First-principles data

SevenNet-l3i5 (machine-learned potential) predicts that Pb3HfTi2O9 [Pmm2] has a Hill shear modulus of 28.67 GPa, a Hill-averaged Young's modulus of 75.05 GPa, a Hill-averaged Poisson ratio of 0.309, a longitudinal sound velocity v_l (polycrystalline) of 3.540 km s⁻¹, a polycrystalline shear wave velocity of 1.863 km s⁻¹ and an elastic Debye temperature θ_D of 257.7 K.
PET-OMat-S (machine-learned potential) predicts that Sr2ZrVO6 [P4/mmm] has a Hill shear modulus of 94.43 GPa, a Hill-averaged Young's modulus of 235.5 GPa, an elastic stiffness coefficient c11 of 299.9 GPa, an elastic stiffness coefficient c12 of 79.90 GPa, an elastic stiffness coefficient c13 of 77.39 GPa and an elastic stiffness coefficient c33 of 327.6 GPa.